DFT results

At the DFT-HSE06 level, a Zr atom occupying an Y lattice site in MgY₂Rh₄P₃ (C222, #21) (1-in-6 replacement) shows a density of states within about 0.4 eV of the Fermi energy of 0.300 states/eV per atom.
At the SCAN level, cubic Laves phase TiCr₂ shows a density of states within about 0.4 eV of the Fermi energy of 0.608 states/eV per atom.
According to DFT-r2SCAN, Hf₃Zr₃Co₄Si₆ (Amm2, #38) has a density of states within about 0.4 eV of the Fermi energy of 0.696 states/eV per atom.
At the DFT-r2SCAN level, neutral H at an interstitial site in RhCo₂Pt (P4/mmm, #123) (32 atoms/cell) shows a density of states within about 0.4 eV of the Fermi energy of 0.803 states/eV per atom, a spin polarization near EF of -54.09 %, a net spin magnetization integrated over the cell of 43.52 μ_B and a largest single-site spin moment (m_max) of 2.193 μ_B.
According to DFT-PBEsol, Y₅Ni₂As (Fmmm, #69) has a density of states within about 0.4 eV of the Fermi energy of 0.911 states/eV per atom.
According to DFT-HSE06, a Zr atom occupying a Ti lattice site (7-fold site) in Ti₂PdNiSi₄ (Pm, #6) (1-in-8 replacement) has a density of states within about 0.4 eV of the Fermi energy of 0.296 states/eV per atom.
According to DFT-PBEsol, Np₂Se₅ (P4₂/nmc, #137) has a density of states within about 0.4 eV of the Fermi energy of 1.786 states/eV per atom, a spin polarization near EF of 92.12 % and a largest single-site spin moment (m_max) of 3.250 μ_B.
At the r2SCAN+rVV10 level, Hf3Zr3FeSe2 (P31m) shows a density of states within about 0.4 eV of the Fermi energy of 0.625 states/eV per atom.
According to DFT-PBEsol, a neutral Pt-on-Si antisite defect (site 4 of 8) in Ti₆PtNiSi₈ (Pm, #6) (32 atoms/cell) has a density of states within about 0.4 eV of the Fermi energy of 0.618 states/eV per atom.
According to DFT-PBEsol, a P atom occupying a C lattice site (next to 1 Cr and 5 Ti) in CrTi₃C₂N₂ (P4mm, #99) (1-in-8 replacement) has a density of states within about 0.4 eV of the Fermi energy of 0.333 states/eV per atom, a spin polarization near EF of 3.93 %, a net spin magnetization integrated over the cell of 0.146 μ_B and a largest single-site spin moment (m_max) of 1.980 μ_B.
At the optPBE-vdW level, Ru₂Cu₃Al₅ (C2/m, #12) shows a density of states within about 0.4 eV of the Fermi energy of 0.317 states/eV per atom.
According to optB88-vdW, Sr₂Cu₄GaSn₃ (P4̄m2, #115) has a density of states within about 0.4 eV of the Fermi energy of 0.432 states/eV per atom.
According to AM05, β1-Ni₃Si has a density of states within about 0.4 eV of the Fermi energy of 0.627 states/eV per atom.
At the LDA (VWN) level, a Pt atom occupying a Fe lattice site in Mn₃FeB₄ (Pm, #6) (1-in-4 replacement) shows a density of states within about 0.4 eV of the Fermi energy of 0.643 states/eV per atom, a spin polarization near EF of -5.66 %, a net spin magnetization integrated over the cell of 24.41 μ_B and a largest single-site spin moment (m_max) of 1.690 μ_B.
At the DFT-PBEsol level, a Na atom occupying a Cr lattice site in rock-salt CrN (Fm3̄m, #225) (1-in-16 replacement) (remark: not the ground state) shows a density of states within about 0.4 eV of the Fermi energy of 0.962 states/eV per atom, a spin polarization near EF of 49.23 % and a largest single-site spin moment (m_max) of 1.759 μ_B.
At the LAK level, a Pd atom occupying a Ru lattice site (next to 3 Ga, 5 Nb and 6 Ru) in Nb₃Ru₄Ga (R3̄m, #166) (doped with 25% palladium) (remark: doubtful: the cell isn't fully relaxed) shows a density of states within about 0.4 eV of the Fermi energy of 0.734 states/eV per atom.
At the DFT-r2SCAN level, Mg2VO4 (Fd-3m) shows a density of states within about 0.4 eV of the Fermi energy of 0.191 states/eV per atom, a spin polarization near EF of 99.87 % and a largest single-site spin moment (m_max) of 0.813 μ_B.
At the DFT-r2SCAN level, a neutral Al-on-Fe antisite defect in Fe₂AlGe (Pm3̄m, #221) (32 atoms/cell) shows a density of states within about 0.4 eV of the Fermi energy of 0.630 states/eV per atom.
According to DFT-r2SCAN, a Ga atom occupying a B lattice site in B27-TiB (doped with 6.25% gallium) has a density of states within about 0.4 eV of the Fermi energy of 0.493 states/eV per atom.
At the DFT (LDA) level, a neutral Al vacancy (13-fold site) in CoAl₃ (Cmcm, #63) (24 atoms/cell) shows a density of states within about 0.4 eV of the Fermi energy of 0.418 states/eV per atom.
According to DFT-PBEsol, an Al atom occupying a Ge lattice site (site 1 of 3) in GeSiCSn (Cm, #8) (1-in-6 replacement) has a density of states within about 0.4 eV of the Fermi energy of 0.148 states/eV per atom.
According to OFR2, TiTa₄C₄ (I4/m, #87) has a density of states within about 0.4 eV of the Fermi energy of 0.398 states/eV per atom.
According to BEEF-vdW, an Au atom occupying a Pd lattice site in PdNi₇ (P4/mmm, #123) (doped with 25% gold) has a density of states within about 0.4 eV of the Fermi energy of 1.451 states/eV per atom, a spin polarization near EF of -66.60 %, a net spin magnetization integrated over the cell of 17.79 μ_B and a largest single-site spin moment (m_max) of 0.661 μ_B.
At the DFT-r2SCAN level, Fe₂CoPd₉ (P4/mmm, #123) shows a density of states within about 0.4 eV of the Fermi energy of 0.767 states/eV per atom, a spin polarization near EF of -45.50 % and a largest single-site spin moment (m_max) of 3.575 μ_B.